Cd3S4Zn (No. 8), +3% uniaxial deformation along [001], cell otherwise fixed | PET-OMat-S (machine-learned potential) | energy relative to the unstrained cell: 5.595 meV/atom | uniaxial stress, positive in tension: 2.401 GPa
O8SiSnZn4 (No. 216), strained +2.4% in shear between [110] and [001] | DFT-PBEsol | energy relative to the unstrained cell: 1.248 meV/atom | shear stress: 1.557 GPa
high tridymite (silica), -2.4% equibiaxial strain in (0001) | non-SCC DFTB (tight binding) | energy relative to the unstrained cell: 17.52 meV/atom | mean in-plane stress, positive in tension: -7.291 GPa
B3FeNi2 (No. 12), strained +0.75% in shear between [100] and [010] | MACE-MPA-0 (machine-learned potential) | energy relative to the unstrained cell: 0.186 meV/atom | shear stress: 1.007 GPa
Mg5ZnO6 (C2/m), -1.5% biaxial strain in the (010) plane | SevenNet-l3i5 (machine-learned potential) | energy relative to the unstrained cell: 4.330 meV/atom | mean in-plane stress, positive in tension: -4.859 GPa
C3N5Nb6Zr2 (No. 156), +1.5% equibiaxial strain in (0001) | PET-MAD-S 1.6 (machine-learned potential) | energy relative to the unstrained cell: 6.551 meV/atom | mean in-plane stress, positive in tension: 5.891 GPa
Al3As4B (No. 38), +1.5% equibiaxial strain in (100) | PET-OMat-S+D3(BJ) (machine-learned potential) | energy relative to the unstrained cell: 5.116 meV/atom | mean in-plane stress, positive in tension: 2.620 GPa
B2 nickel monoaluminide (No. 221), -1% strain applied along the [110] axis | PET-OMat-S (machine-learned potential) | energy relative to the unstrained cell: 0.713 meV/atom | uniaxial stress, positive in tension: -1.900 GPa
Sc2Ti2O7 (C2/m), +1.5% uniaxial strain along [100], other dimensions held | MACE-MPA-0 (machine-learned potential) | energy relative to the unstrained cell: 2.386 meV/atom | uniaxial stress, positive in tension: 3.704 GPa
Li2NbO6Ta (No. 148), under biaxial strain of +3% in the (0001) plane, other dimensions fixed | DFT-PBE | energy relative to the unstrained cell: 16.37 meV/atom | mean in-plane stress, positive in tension: 7.835 GPa
trigonal tellurium (No. 154), under biaxial strain of -2.25% in the (0001) plane, other dimensions fixed | vdW-DF2 (remark: doubtful: it relaxed to a cell whose proportions differ from the given one's by over 8%) | energy relative to the unstrained cell: 5.353 meV/atom | mean in-plane stress, positive in tension: -0.979 GPa
Ge3N8Si3 (No. 174), +3% uniaxial deformation along [0001], cell otherwise fixed | PET-OMat-S (machine-learned potential) | energy relative to the unstrained cell: 13.80 meV/atom | uniaxial stress, positive in tension: 12.34 GPa